DFT results

[r²SCAN] YGa2Ge2 in I4/mmm, no. 139: resistivity times mean free path, ρλ (along c) = 40.15 10⁻¹⁶ Ω m²
[r²SCAN] AgAuSn in R-3m, no. 166: resistivity times mean free path, ρλ (along c) = 23.07 10⁻¹⁶ Ω m², energy relative to the F-43m structure = 31.08 meV/atom
[PBEsol] Sr2PdAgN in P4/mmm, no. 123: resistivity times mean free path, ρλ (along c) = 13.87 10⁻¹⁶ Ω m², Poisson's ratio (Hill average) = 0.286, longitudinal speed of sound in a polycrystal = 4.194 km/s, transverse speed of sound in a polycrystal = 2.297 km/s, elastic Debye temperature = 273.0 K
[r²SCAN] Ta2Pd3Ag in P4mm, no. 99: resistivity times mean free path, ρλ (along c) = 40.37 10⁻¹⁶ Ω m²
[r²SCAN] RuIr2Si2 in P-3m1, no. 164: resistivity times mean free path, ρλ (along c) = 12.45 10⁻¹⁶ Ω m²
[PBEsol] BaGa4 in I4/mmm, no. 139: resistivity times mean free path, ρλ (along c) = 27.41 10⁻¹⁶ Ω m²
[PBEsol] Ca3Ag2Si in P4/mmm, no. 123, cell parameters taken from Ca3Ag2Ga: resistivity times mean free path, ρλ (along c) = 25.44 10⁻¹⁶ Ω m²
[r²SCAN] La2ZnO2 in I4/mmm, no. 139 (remark: doubtful): resistivity times mean free path, ρλ (along c) = 69.18 10⁻¹⁶ Ω m²
[r²SCAN] YRhCuSi2 in I-4m2, no. 119: resistivity times mean free path, ρλ (along c) = 7.674 10⁻¹⁶ Ω m²
[r²SCAN] Au2InPd2Sb in P-4m2, no. 115: resistivity times mean free path, ρλ (along c) = 16.30 10⁻¹⁶ Ω m²
[PBEsol] CaZnPtGe2 in I-4m2: resistivity times mean free path, ρλ (along c) = 13.87 10⁻¹⁶ Ω m²
[r²SCAN] HfPd2P2 in P-3m1: resistivity times mean free path, ρλ (along c) = 8.373 10⁻¹⁶ Ω m²